DFT results

crystal, space group, system, method, remark, result
Al₄HfC₅, R3̄m, on the lattice of HfTi4C5, r²SCAN, -, density of states within about 0.2 eV of the Fermi level 0.482 states/eV per atom
ReMoS₄, P6̄m2, at 1 GPa, r2SCAN+rVV10, -, density of states within about 0.2 eV of the Fermi level 0.425 states/eV per atom; spin polarisation near the Fermi level 54.52 %; largest spin moment on one atom 0.734 μB
Pt₂CoMo, P4/mmm, -, AM05+SOC, -, "density of states within about 0.2 eV of the Fermi level 1.361 states/eV per atom; largest spin moment on one atom 0.575 μB; largest orbital moment on one atom, in size 0.023 μB"
Ti₂HfTe₆, P3̄1m, "+2.4% biaxial strain in the (0001) plane, other dimensions held", rev-vdW-DF2, "doubtful: the average over energy may be far from the value at the Fermi level itself, and can even change the other way", density of states within about 0.2 eV of the Fermi level 0.501 states/eV per atom
D022 vanadium trialuminide, I4/mmm, +2.4% shear strain between [100] and [001], r²SCAN, -, density of states within about 0.2 eV of the Fermi level 0.214 states/eV per atom; mean Fermi velocity 2.031 10⁵ m/s; energy relative to the unstrained cell 3.010 meV/atom; shear stress 2.792 GPa
Ti3Ga, I4/mmm, +3% biaxial strain in the (001) plane, LAK, -, density of states within about 0.2 eV of the Fermi level 0.816 states/eV per atom; mean Fermi velocity 2.534 10⁵ m/s
Al₆MnSr, P4/mmm, -, GGA-PBEsol, -, density of states within about 0.2 eV of the Fermi level 0.486 states/eV per atom; spin polarisation near the Fermi level -23.04 %; largest spin moment on one atom 2.404 μB; magnetocrystalline anisotropy (positive for an easy axis) -0.033 meV/atom; magnetocrystalline anisotropy per volume (positive for an easy axis) -0.276 MJ/m³; orbital moment of the most magnetic element 0.021 μB
La2Rh4CuBi3, P-4m2, -, N12, -, density of states within about 0.2 eV of the Fermi level 0.638 states/eV per atom
Pt₂YGe₂, P4/nmm, -, r2SCAN-L, -, density of states within about 0.2 eV of the Fermi level 0.543 states/eV per atom
CuAg3Al3, R3m, -, r²SCAN, -, density of states within about 0.2 eV of the Fermi level 0.290 states/eV per atom
In₃Rh₄Sc, Pmmm, -1.5% uniaxial strain along [010], MS-B86bl, -, density of states within about 0.2 eV of the Fermi level 0.280 states/eV per atom
ZrSeTe, P3m1, -, rev-vdW-DF2, -, density of states within about 0.2 eV of the Fermi level 0.276 states/eV per atom